Calculated properties

crystal  space group  case  method  remark  result
B2 CoAl  Pm-3m  -  PET-OMAD-S (machine-learned potential)  -  volume per atom 11.2 A^3/atom
cubic ScAu₂Ga  Fm-3m  -  BEEF-vdW  -  mean density of states in a window of roughly ±0.2 eV centred on E_F 0.459 states/eV per atom; ⟨v_F⟩ 7.248 10⁵ m/s; Voigt–Reuss–Hill shear modulus 14.38 GPa; Young's modulus E in the Hill approximation 40.99 GPa; elastic constant C11 97.18 GPa; elastic constant C12 89.54 GPa
trigonal K₂SnCl₆  P-3m1  -  DD-RSH-CAM  -  calculated bandgap energy 6.41 eV
MgGeO3  P21/m  +3.6% biaxial strain in the (001) plane, other dimensions held  HSE06+D3  -  frequency of the lowest Γ-point optical mode (negative values denote imaginary frequencies) 84.05 1/cm
hexagonal ordered RbAgSe₀.₅Te₀.₅  P-6m2  -  HSE06  doubtful: it includes the strain energy of another functional's geometry  ΔH_f -0.77 eV/atom
TiSi3O8  Pmmm  -  rev-vdW-DF2  doubtful: it includes the strain energy of another functional's geometry  ΔH_f -2.89 eV/atom
tetragonal EuZn₃In  I4mm  -  r2SCAN  -  total magnetic moment per atom 1.42 μB/atom
hexagonal Zr₂CSb  P6₃/mmc  -  MACE-MPA-0 (machine-learned potential)  -  elastic constant C44 87.99 GPa; ν (Hill average) 0.304; longitudinal sound velocity v_l (polycrystalline) 5.840 km/s; transverse sound velocity v_t of the polycrystalline aggregate 3.102 km/s; θ_D from elastic constants 395.1 K
hexagonal ZrNiZnAl  P-6m2  -  SevenNet-0 (machine-learned potential)  -  volume per atom 15.8 A^3/atom
MgNi2Zn3  P6/mmm  -  r2SCAN  -  volume per atom 14.1 A^3/atom
triclinic Ra₃Sr₃Se₂O₄  P-1  -  r2SCAN+rVV10  -  calculated minimum direct energy gap 2.180 eV
tetragonal MgGa₂GeN₄  I-42m  -  r2SCAN  -  effective mass of electrons 0.21 mₑ
K2TlTaSe4  I-42m  -  HSE06  -  calculated minimum direct energy gap 2.964 eV
tetragonal ZrNi₂As₂  I4/mmm  -  r2SCAN  -  calculated bandgap energy 0.00 eV
rhombohedral ordered In₀.₆Ga₀.₄P₀.₆Sb₀.₄  R3m  +1% strain applied along the [1-100] axis  PET-OMat-S+D3(BJ) (machine-learned potential)  -  frequency of the lowest Γ-point optical mode (negative values denote imaginary frequencies) 20.07 1/cm
cubic TiNi₂  Fd-3m  +1.6% strain applied along the [001] axis  optB86b-vdW  -  frequency of the lowest Γ-point optical mode (negative values denote imaginary frequencies) -44.32 1/cm
monoclinic ordered MgHf₀.₅Zr₀.₅N₂  P2/m  -  PBEsol  doubtful  effective mass of electrons 0.33 mₑ
hexagonal TiNbAl  P6₃/mmc  +3.6% [11-20]/[1-100] shear strain  r2SCAN+SOC  -  mean density of states in a window of roughly ±0.2 eV centred on E_F 0.430 states/eV per atom; E_strain 5.763 meV atom⁻¹; tangential stress 3.075 GPa
orthorhombic CsSrBr₃  Pnma  -  HSE06  -  calculated bandgap energy 5.50 eV
rhombohedral ordered In₀.₄Ga₀.₄Al₀.₂As  R3m  -  PBEsol  -  elastic constant C44 29.69 GPa; ν (Hill average) 0.274; theoretical Vickers hardness (H_v, empirical model) 5.031 GPa; longitudinal sound velocity v_l (polycrystalline) 4.561 km/s; transverse sound velocity v_t of the polycrystalline aggregate 2.544 km/s; θ_D from elastic constants 289.0 K
orthorhombic LaScSe₃  Pnma  -  PET-OMat-S+D3(BJ) (machine-learned potential)  -  Voigt–Reuss–Hill shear modulus 29.99 GPa; Young's modulus E in the Hill approximation 77.83 GPa; ν (Hill average) 0.297; longitudinal sound velocity v_l (polycrystalline) 4.318 km/s; transverse sound velocity v_t of the polycrystalline aggregate 2.318 km/s; θ_D from elastic constants 263.4 K
orthorhombic ordered Cd₀.₅Hg₀.₅S₀.₂₅Se₀.₂₅Te₀.₅  Amm2  -  r2SCAN  -  volume per atom 31.2 A^3/atom
Cd3SnS2Te2  P3m1  at 6 GPa  PET-MAD-S 1.6 (machine-learned potential)  -  frequency of the lowest Γ-point optical mode (negative values denote imaginary frequencies) -34.18 1/cm
rhombohedral CsScTe₂  R-3m  -  PBEsol  -  effective mass of electrons 0.49 mₑ
trigonal Ag₂B  P-3m1  -  PET-OMat-S (machine-learned potential)  without LO-TO splitting  highest phonon wavenumber at q = 0 (without LO–TO splitting) 534 1/cm
rhombohedral In₄Al₃N₂Sb₅  R3m  -  HSE06  -  mean density of states in a window of roughly ±0.4 eV centred on E_F 0.134 states/eV per atom
orthorhombic ordered GaP₀.₂₅As₀.₂₅Sb₀.₅  Pmm2  -  vdW-DF3-opt2  -  θ_D from elastic constants 284.3 K
SrCO3  R3m  +2% uniaxial strain along [1-100], other dimensions held  r2SCAN  -  mean nearest-neighbour distance 1.540 Å; shortest center-to-vertex distance in the Sr coordination polyhedron 2.552 Å; maximum first-shell Sr–neighbour separation r_max 2.775 Å
orthorhombic Ca₄Ir₂Pt₂C₃N  Fmmm  -  PBEsol  -  frequency of the lowest Γ-point optical mode (negative values denote imaginary frequencies) 26.47 1/cm
tetragonal SrNiSnGe₂  I4mm  -  BLYP  -  volume per atom 23.2 A^3/atom
tetragonal Hf₂Sn  I4/mmm  lattice parameters set to Ti₂Sn values  HSE06  -  frequency of the lowest Γ-point optical mode (negative values denote imaginary frequencies) 186.5 1/cm
rhombohedral CsInS₂  R-3m  -  MACE-MPA-0 (machine-learned potential)  -  frequency of the lowest Γ-point optical mode (negative values denote imaginary frequencies) 54.44 1/cm